formula	system	theory	remark	result
a-SiO₂ (4.1 OH/nm²)	reaction O-[C3H9Si]* + AlH3(NMe3) → O-AlH2(NMe3)* + [C3H9Si]H (AlH3(NMe3) = trihydrido(trimethylamine)aluminium) at a full inhibitor layer of (dimethylamino)trimethylsilane (bound by SiMe3(NMe2) + H* → SiC3H9* + C2H7N; 2.8 per nm²), 1.45 nm² supercell	r2SCAN+rVV10	not checked against measurements; one patch of a glass that a learned potential made; the slab has a lower form	transition-state energy (relative to the separated reactants) 0.57 eV; activation barrier (from the adsorbed state) 1.00 eV; reaction energy (from the separated reactants to the adsorbed products) -0.50 eV; reaction energy (from the separated reactants to the separated products) -0.50 eV
a-HfO₂ (6.7 OH/nm²)	reaction O-H* + HfCpCl3 → O-HfCl3* + CpH (HfCpCl3 = trichloro(cyclopentadienyl)hafnium) at a full inhibitor layer of acetylacetone (enol) (bound by Hacac + OH* → C5H7O2* + H2O; 3.3 per nm²), 1.19 nm² supercell	ωB97M-V//r2SCAN+rVV10	not checked against measurements; a surface atom is drawn up, over an unknown barrier; an unconfirmed saddle; one patch of a glass that a learned potential made	transition-state energy (relative to the separated reactants) 1.72 eV; shift of the transition-state energy by the inhibitor (inhibited less uninhibited surface, each at its best site) 2.85 eV
Ru (0001), bare	reaction Ir(MeCp)(chd) → Ir(MeCp)* + chd* (Ir(MeCp)(chd) = (1,3-cyclohexadiene)(methylcyclopentadienyl)iridium), 1.01 nm² supercell	rev-vdW-DF2//r2SCAN+rVV10	r2SCAN+rVV10 missed its lab check on barriers; crowded by its periodic images; the saddle covers only part of the step	transition-state energy (relative to the separated reactants) -1.78 eV
Rh (111), bare	reaction MoO2Cl2 → MoO2Cl* + Cl* at a full inhibitor layer of butanethiol (bound by BuSH → C4H9S* + ½ H2; 7.0 per nm²), 0.99 nm² supercell	rev-vdW-DF2//r2SCAN+rVV10	not checked against measurements; an inhibitor lifts off the surface, over an unknown barrier; an unconfirmed saddle; includes a rearrangement of the surface; its electronic state is in doubt; r2SCAN+rVV10's magnetism here may be an artefact; the inhibitors move aside, over an unknown barrier	transition-state energy (relative to the separated reactants) 1.12 eV; activation barrier (from the adsorbed state) 1.54 eV
bare TiN(100) surface	reaction [C2H2N3]* + Mo(CO)6 → [C2H2N3]Mo(CO)5* + CO at a full inhibitor layer of 1,2,4-triazole (bound by triazole → C2H2N3* + ½ H2; 5.6 per nm²), 1.78 nm² supercell	optB88-vdW//r2SCAN+rVV10	not checked against measurements; from a constrained structure, not a true saddle	transition-state energy (relative to the separated reactants) 0.43 eV; activation barrier (from the adsorbed state) 1.17 eV
Pt (111), bare	reaction Ru(tmm)(CO)3 → Ru(tmm)(CO)3* (between the inhibitors; Ru(tmm)(CO)3 = tricarbonyl(trimethylenemethane)ruthenium) at a full inhibitor layer of pyridine (bound by pyridine → C5H4N* + ½ H2; 4.2 per nm²), less one molecule per cell,, 1.67 nm² supercell	rev-vdW-DF2//r2SCAN+rVV10	not checked against measurements; the inhibitors move aside, over an unknown barrier; the top may be a constrained point on the way into the layer	transition-state energy (relative to the separated reactants) 0.67 eV; activation barrier (from the adsorbed state) 1.13 eV
W (110), bare	reaction AlEt3 → AlEt2* + Et* (AlEt3 = triethylaluminium) at a full inhibitor layer of aniline (bound by aniline → C6H6N* + ½ H2; 2.7 per nm²), less one molecule per cell,, 1.48 nm² supercell	optB88-vdW//r2SCAN+rVV10	not checked against measurements	transition-state energy (relative to the separated reactants) -1.40 eV; activation barrier (from the adsorbed state) 0.33 eV; shift of the transition-state energy by the inhibitor (inhibited less uninhibited surface, each at its best site) 0.75 eV; reaction energy (from the separated reactants to the adsorbed products) -1.86 eV
Mo (110), bare	reaction MoCl5 → MoCl4* + Cl* at a full inhibitor layer of butyltrihydroxysilane (bound by Si(nBu)(OH)3 → SiC4H11O3* + ½ H2; 5.2 per nm²), 1.54 nm² supercell	rev-vdW-DF2//r2SCAN+rVV10	not checked against measurements; includes a rearrangement of the surface; the inhibitors move aside, over an unknown barrier; the reference layer relaxed to a lower form; the top may be a constrained point on the way into the layer	transition-state energy (relative to the separated reactants) 2.14 eV
amorphous TiO2 with 4.1 OH per nm²	reaction O-[C3H9Si]* + TiCl4 → O-TiCl3* + [C3H9Si]Cl at a full inhibitor layer of (dimethylamino)trimethylsilane (bound by SiMe3(NMe2) + H* → SiC3H9* + C2H7N; 3.4 per nm²), 1.46 nm² cell	ωB97M-V//r2SCAN+rVV10	not checked against measurements; one patch of a glass that a learned potential made	transition-state energy (relative to the separated reactants) 0.22 eV; activation barrier (from the adsorbed state) 1.52 eV; reaction energy (from the separated reactants to the adsorbed products) -0.99 eV; reaction energy (from the separated reactants to the separated products) -0.55 eV
amorphous Al2O3 with 7.2 OH per nm²	reaction O-H* + GaCl3 → O-GaCl2* + HCl at a full inhibitor layer of aniline (bound by aniline + OH* → C6H6N* + H2O; 4.5 per nm²), less one molecule per cell,, 1.11 nm² cell	r2SCAN+rVV10	not checked against measurements; one patch of a glass that a learned potential made; the slab has a lower form	transition-state energy (relative to the separated reactants) -0.37 eV; activation barrier (from the adsorbed state) 0.90 eV; shift of the transition-state energy by the inhibitor (inhibited less uninhibited surface, each at its best site) 0.60 eV; reaction energy (from the separated reactants to the adsorbed products) -0.77 eV; reaction energy (from the separated reactants to the separated products) -0.29 eV
Cu (111), bare	reaction Ru(PhEt)(Et-chd) → Ru(Et-chd)* + PhEt* (Ru(PhEt)(Et-chd) = (1-ethyl-1,4-cyclohexadiene)(ethylbenzene)ruthenium) at a full inhibitor layer of aniline (bound by aniline → C6H6N* + ½ H2; 5.4 per nm²), 1.48 nm² supercell	optB88-vdW//r2SCAN+rVV10	not checked against measurements; a higher saddle may lie on the way; a surface atom is drawn up, over an unknown barrier; from a constrained structure, not a true saddle	transition-state energy (relative to the separated reactants) 1.70 eV; activation barrier (from the adsorbed state) 2.62 eV; shift of the transition-state energy by the inhibitor (inhibited less uninhibited surface, each at its best site) 2.03 eV
H-terminated Si(110) (one H per top-layer Si atom)	reaction Si-H* + MoOCl4 → Si-Cl* + MoHOCl3, 1.25 nm² supercell	rev-vdW-DF2//r2SCAN+rVV10	r2SCAN+rVV10 missed its lab check on barriers; the path was followed in a higher electronic state	transition-state energy (relative to the separated reactants) 0.69 eV
Si0.5Ge0.5(100), with OH on each dimer's Si and H on its Ge, on alternate sides of the row	reaction O-H* + MoO2Cl2 → O-MoO2Cl* + HCl, 1.22 nm² cell	HSE06-D3(BJ)//r2SCAN+rVV10	r2SCAN+rVV10 missed its lab check on barriers; one random arrangement of the alloy	transition-state energy (relative to the separated reactants) -0.34 eV
hydroxylated (0001) surface of wurtzite ZnO with 5.6 bridging OH groups per nm²	reaction O-H* + HfCl4 → O-HfCl3* + HCl at a full inhibitor layer of butanethiol (bound by BuSH + OH* → C4H9S* + H2O; 5.5 per nm²), less one molecule per cell,, 1.44 nm² supercell	r2SCAN+rVV10	not checked against measurements; from a constrained structure, not a true saddle; the polar slab has an unscreened field; the top may be a constrained point on the way into the layer	transition-state energy (relative to the separated reactants) -0.20 eV; shift of the transition-state energy by the inhibitor (inhibited less uninhibited surface, each at its best site) 2.66 eV
hydroxylated hexagonal La2O3(0001), with 10.0 OH per nm²	reaction [C4H9S]* + MoO2Cl2 → Cl* + [C4H9S]MoO2Cl at a full inhibitor layer of butanethiol (bound by BuSH + OH* → C4H9S* + H2O; 5.8 per nm²), less one molecule per cell,, 1.20 nm² cell	rev-vdW-DF2//r2SCAN+rVV10	not checked against measurements; from a constrained structure, not a true saddle; other bonds change too; the products lie above the transition state; the slab has a lower form; the surface has many forms, and lower ones may exist	transition-state energy (relative to the separated reactants) -0.31 eV
amorphous WO₃, OH coverage 4.1 nm⁻² (native WOx model)	reaction O-H* + HfCl4 → O-HfCl3* + HCl at a full inhibitor layer of trimethoxy(propyl)silane (bound by Si(nPr)(OMe)3 + H* → SiC5H13O2* + CH4O; 2.0 per nm²), less one molecule per cell,, 1.46 nm² supercell	rev-vdW-DF2//r2SCAN+rVV10	not checked against measurements; an unconfirmed saddle; one patch of a glass that a learned potential made	transition-state energy (relative to the separated reactants) -0.01 eV; activation barrier (from the adsorbed state) 1.29 eV; shift of the transition-state energy by the inhibitor (inhibited less uninhibited surface, each at its best site) 0.60 eV
m-ZrO₂(1̄11) hydroxylated with 4.5 bridging OH nm⁻²	reaction O-H* + MoO2Cl2 → O-MoO2Cl* + HCl at a full inhibitor layer of butanethiol (bound by BuSH + OH* → C4H9S* + H2O; 3.0 per nm²), 1.33 nm² supercell	optB88-vdW//r2SCAN+rVV10	not checked against measurements; from a constrained structure, not a true saddle; the products lie above the transition state	transition-state energy (relative to the separated reactants) -0.90 eV; shift of the transition-state energy by the inhibitor (inhibited less uninhibited surface, each at its best site) 0.97 eV
clean c-TaN(100), distorted	reaction MoCl5 → MoCl4* + Cl* at a full inhibitor layer of bis(dimethylamino)dimethylsilane (bound by SiMe2(NMe2)2 → SiC4H12N* + C2H6N*; 1.3 per nm²), 1.54 nm² supercell	optB88-vdW//r2SCAN+rVV10	not checked against measurements; its electronic state is in doubt; the ideal slab's distortion is peculiar to this cell	transition-state energy (relative to the separated reactants) -4.25 eV; activation barrier (from the adsorbed state) 1.19 eV; shift of the transition-state energy by the inhibitor (inhibited less uninhibited surface, each at its best site) 2.49 eV; reaction energy (from the separated reactants to the adsorbed products) -4.97 eV
model native oxide of Mo: a-MoO₃, 4.1 OH nm⁻²	reaction O-[C6H11]* + Hf(NMe2)4 → O-Hf(NMe2)3* + [C6H11]NMe2 (Hf(NMe2)4 = tetrakis(dimethylamido)hafnium) at a full inhibitor layer of 3-hexyne (bound by hexyne + H* → C6H11*; 2.7 per nm²), less one molecule per cell,, 1.46 nm² supercell	HSE06-D3(BJ)//r2SCAN+rVV10	not checked against measurements; from a constrained structure, not a true saddle; its electronic state is in doubt; one patch of a glass that a learned potential made	transition-state energy (relative to the separated reactants) -0.14 eV; activation barrier (from the adsorbed state) 0.77 eV
bare NiAl(110) surface	reaction MoCl5 → MoCl4* + Cl* at a full inhibitor layer of butanethiol (bound by BuSH → C4H9S* + ½ H2; 6.5 per nm²), 0.92 nm² supercell	r2SCAN+rVV10	not checked against measurements; a higher saddle may lie on the way; a surface atom is drawn up, over an unknown barrier; an unconfirmed saddle; the inhibitors move aside, over an unknown barrier	transition-state energy (relative to the separated reactants) 0.60 eV